First-principles data

dissociation of adsorbed SiHN(CH3)2 into adsorbed SiN(CH3)2 and an adsorbed H atom on Si-terminated PtSi(011) (axes b < a < c) by optB88-vdW//rev-vdW-DF2 (remark: not checked against measurements) -> reaction energy for separately adsorbed reactants and products -0.20 eV
Si(100)-(2×1):F with one F on each dimer atom, etch step (*Ge)SiF3 → *GeF + SiF2(g) (SiF2 leaving; once the site has reacted with 2 F2; Ge in place of three of the site's Si neighbours), surface unit cell of 1.18 nm² by rev-vdW-DF2//r²SCAN+rVV10 (remark: r2SCAN+rVV10 missed its lab check on desorption) -> energy change of reaction through to fully separated products 2.88 eV, E_des(product) 0.47 eV
breakup of surface-bound SiH3 into surface-bound SiH2 and H fragments on (021)-oriented, Si-terminated C49 TiSi2 (crystal axes chosen so that a < c < b) by rev-vdW-DF2 (remark: not checked against measurements) -> reaction energy for separately adsorbed reactants and products -0.03 eV
ZnF2(110), ligand transfer F* + AlCl(CH3)2 → Cl* + AlF(CH3)2, which hands Cl to a top Zn atom (originally bonded to 5 F), surface unit cell of 1.65 nm² by ωB97M-V//r²SCAN+rVV10 (remark: not checked against measurements; the product has a lower form) -> net reaction energy including product desorption, relative to the separated reactants 0.12 eV, E_des(product) 1.90 eV
clean Mo(110), reaction Mo(CO)6 → Mo(CO)5* + CO* at a full inhibitor layer of trimethoxy(propyl)silane (bound by Si(nPr)(OMe)3 → SiC5H13O2* + CH2O* + ½ H2; 2.0 per nm²), 1.54 nm² surface unit cell by optB88-vdW//r²SCAN+rVV10 (remark: not checked against measurements; other bonds change too; the inhibitors move aside, over an unknown barrier) -> reaction energy from the separated reactants to the adsorbed products -2.14 eV
scission of surface-bound Al(CH2CHCH2)(CH3)2 into surface-bound Al(CH2CHCH2)(CH3) and CH3 on the Al/Ni termination of NiAl(110) by rev-vdW-DF2 (remark: this method puts whole depositions too far uphill) -> reaction energy for separately adsorbed reactants and products 0.11 eV
a-TiO2 (4.1 OH/nm²), reaction O-H* + SiMe2(NMe2)2 → O-SiMe2(NMe2)* + HNMe2 (SiMe2(NMe2)2 = bis(dimethylamino)dimethylsilane), 1.46 nm² surface unit cell by rev-vdW-DF2//r²SCAN+rVV10 (remark: not checked against measurements; one patch of a glass that a learned potential made) -> reaction energy from the separated reactants to the adsorbed products -1.82 eV, energy of the separated products relative to the separated reactants -1.26 eV, energy of desorption of the volatile product 0.56 eV
a-SiO2 (4.1 OH/nm²), reaction aniline → NHPh* + H* (by N-H scission, opening one of the surface's Si-O bonds), 1.45 nm² surface unit cell by ωB97M-V//r²SCAN+rVV10 (remark: not checked against measurements; one patch of a glass that a learned potential made; the slab has a lower form) -> reaction energy from the separated reactants to the adsorbed products -0.51 eV